Calculated properties

Task: estimate the r²SCAN result for Te₈S (space group C2, #5).
Answer: calculated density 5.48 g/cc, energy relative to competing phases 23 meV per atom and cohesive energy 2.32 eV/atom

Q: What does r²SCAN give for alumina (Al₂O₃) (space group R3̄, #148)?
A: The calculated density is 3.86 g/cc, the energy relative to competing phases is 86 meV per atom and the cohesive energy is 6.36 eV/atom.
Experimentally, Al2O3 (hexagonal, R-3c) has a density of 4 g/cm³. Experimentally, Al2O3 (phase not stated) has a cohesive energy of 3077 kJ/mol, or 6.378 eV per atom (atomization enthalpy at 298 K, from tabulated formation and atomization enthalpies, thermochemical cycle).

Q: What does r²SCAN+rVV10 give for tin monoxide (SnO) (space group R3, #146)?
A: The calculated density is 6.16 g/cc, the energy relative to competing phases is 89 meV per atom and the cohesive energy is 4.53 eV/atom.
Measurements on SnO (P4/nmm) find a cohesive energy of 837.1 kJ/mol (atomisation enthalpy at 298 K). Measurements on SnO (tetragonal, P4/nmm) find a density of 6.45 g/cm³ (298 K).

Q: What does r²SCAN give for alpha-molybdenum trioxide?
A: The calculated density is 4.60 g/cc, the energy relative to competing phases is 28 meV per atom and the cohesive energy is 5.58 eV/atom.
When it is measured, the density is 4.7 g/cm³ (rhombic) and the cohesive energy is 2136 kJ/mol (orthorhombic, atomization energy at 0 K).

Q: What does r²SCAN+rVV10 give for ScZrSb (space group I4/mmm, #139)?
A: The calculated density is 6.26 g/cc, the energy relative to competing phases is 5 meV per atom, the cohesive energy is 5.18 eV/atom and the density of states at the Fermi energy is 1.05 per eV per atom.

Task: estimate the PBEsol result for Zr4Mo3Re3Tc2 (space group P-6m2).
Answer: calculated density 11.28 g/cc, energy relative to competing phases 26 meV per atom and density of states at the Fermi energy 1.07 per eV per atom

Q: What does r²SCAN give for rutile (titanium dioxide)?
A: The calculated density is 4.25 g/cc, the energy relative to competing phases is 14 meV per atom and the cohesive energy is 6.77 eV/atom.
Experimentally, it has a density of 4.26 g/cm³ (rutile, specific gravity) and a cohesive energy of 6.5805 eV per atom (rutile, 0 K).

Q: What does r²SCAN give for SnTa₂O₆ (space group Pc, #7)?
A: The calculated density is 7.94 g/cc and the cohesive energy is 6.66 eV/atom.